First-principles data

## atomic Cl adsorbed on Ni/Si-terminated NiSi(111) precovered with 1.9 (Cp) per nm², 1.54 nm² cell
optB88-vdW//rev-vdW-DF2 results
remark: the same calculation in rev-vdW-DF2 missed its lab check on clean surfaces
chemisorption or physisorption energy (negative if bound): -3.96 eV

## atomic O adsorbed on amorphous SiO2 with 4.1 Si-CH3 per nm², coverage 0.69 per nm²
ωB97M-V//r2SCAN+rVV10 results
remark: not checked against measurements; one small patch, and a learned potential made the glass; at best metastable, as a reacted form is lower in r2SCAN+rVV10; a bond of the surface opens
E<sub>slab</sub>+ads − E<sub>slab</sub> − E<sub>ads</sub>,free: -1.60 eV
adsorption energy referenced to half a gas-phase O<sub>2</sub> molecule: 1.08 eV

## SiMe3(NMe2) adsorbed on fluorinated monoclinic HfO2(001), with 7.6 bridging F per nm², coverage 0.95 per nm², intact
rev-vdW-DF2//r2SCAN+rVV10 results
remark: not checked against measurements; one of several forms of this termination; the surface is metastable, as it has a lower form
E<sub>slab</sub>+ads − E<sub>slab</sub> − E<sub>ads</sub>,free: -1.05 eV

## NHNH on F-precovered Ru(0001) (9.8 F/nm²), 1.02 nm² cell
rev-vdW-DF2 results
remark: this method missed its lab check on clean surfaces
chemisorption or physisorption energy (negative if bound): -2.41 eV
coverage-induced change in adsorption energy from the clean surface (positive if weaker): 0.20 eV

## atomic Cl adsorbed on bare Mo(110), coverage 0.89 per nm²
RPBE results
remark: the same calculation in r2SCAN+rVV10 missed its lab check
E<sub>slab</sub>+ads − E<sub>slab</sub> − E<sub>ads</sub>,free: -3.87 eV
adsorption energy referenced to half a gas-phase Cl<sub>2</sub> molecule: -2.58 eV

## (1,5-cyclooctadiene)(ethylcyclopentadienyl)iridium adsorbed on hydroxylated α-Al2O3(0001), with 15.3 bridging OH per nm², coverage 0.73 per nm², intact
rev-vdW-DF2//r2SCAN+rVV10 results
remark: not checked against measurements
E<sub>slab</sub>+ads − E<sub>slab</sub> − E<sub>ads</sub>,free: -0.80 eV

## Mo(NtBu)2(NMe2)2 adsorbed on hydroxylated anatase TiO2(001), with 4.7 terminal OH per nm², coverage 0.39 per nm², intact
rev-vdW-DF2//r2SCAN+rVV10 results
remark: not checked against measurements; the real surface's reconstruction is left out
E<sub>slab</sub>+ads − E<sub>slab</sub> − E<sub>ads</sub>,free: -1.38 eV

## ZnEt2 adsorbed on fluorinated monoclinic ZrO2(-111), with 18.0 F per nm², coverage 0.75 per nm², intact
r2SCAN+rVV10 results
remark: not checked against measurements; the surface is metastable, as it has a lower form; a bond of the surface opens
E<sub>slab</sub>+ads − E<sub>slab</sub> − E<sub>ads</sub>,free: -0.65 eV

## MoF<sub>6</sub> on tetragonal MoSi<sub>2</sub>(112) with Si termination
optB88-vdW//rev-vdW-DF2 results
remark: the same calculation in rev-vdW-DF2 missed its lab check
chemisorption or physisorption energy (negative if bound): -2.69 eV
energy of formation from Mo(s), HF(g) and H<sub>2</sub>(g): -4.56 eV

## pyrrole adsorbed on W(110), with half a layer of O in threefold hollows (2×1), coverage 0.88 per nm², intact
r2SCAN+rVV10 results
remark: not checked against measurements
E<sub>slab</sub>+ads − E<sub>slab</sub> − E<sub>ads</sub>,free: -0.96 eV

## benzotriazole adsorbed on bare RuO2(110), coverage 0.85 per nm², intact
vdW-DF2 results
remark: the same calculation in r2SCAN+rVV10 missed its lab check; at best metastable, as a reacted form is lower in r2SCAN+rVV10
E<sub>slab</sub>+ads − E<sub>slab</sub> − E<sub>ads</sub>,free: -1.72 eV

## H<sub>2</sub>O/InAs(110), clean surface, coverage 0.64 per nm², intact
RPBE-D3//r2SCAN+rVV10 results
remark: the same calculation in r2SCAN+rVV10 missed its lab check
E<sub>slab</sub>+ads − E<sub>slab</sub> − E<sub>ads</sub>,free: -0.66 eV

## atomic H adsorbed on Si(100)-(2×1), with one NH2 and one H on each dimer, and every NH2 on the same side of the row, coverage 0.85 per nm²
rev-vdW-DF2//r2SCAN+rVV10 results
remark: not checked against measurements; a self-trapped state could be lower; the gap nearly closes, so it's sensitive to the cell and method
E<sub>slab</sub>+ads − E<sub>slab</sub> − E<sub>ads</sub>,free: -1.65 eV
adsorption energy referenced to half a gas-phase H<sub>2</sub> molecule: 0.78 eV

## SiH<sub>4</sub> on clean 4H-SiC(11-20), coverage 0.93 per nm², intact
HSE06-D3//r2SCAN+rVV10 results
remark: the same calculation in r2SCAN+rVV10 missed its lab check; at best metastable, as a reacted form is lower in r2SCAN+rVV10
E<sub>slab</sub>+ads − E<sub>slab</sub> − E<sub>ads</sub>,free: -0.78 eV

## atomic H adsorbed on Ge(100)-(2×1), with one H on each dimer atom, coverage 0.78 per nm²
r2SCAN+rVV10 results
remark: not checked against measurements; at best metastable, as a reacted form is lower in r2SCAN+rVV10; a bond of the surface opens
E<sub>slab</sub>+ads − E<sub>slab</sub> − E<sub>ads</sub>,free: -1.35 eV
adsorption energy referenced to half a gas-phase H<sub>2</sub> molecule: 0.99 eV

## adsorbed H<sub>2</sub>O on bare Ir(111), coverage 0.98 per nm², intact
rev-vdW-DF2 results
remark: the same calculation in r2SCAN+rVV10 missed its lab check
E<sub>slab</sub>+ads − E<sub>slab</sub> − E<sub>ads</sub>,free: -0.50 eV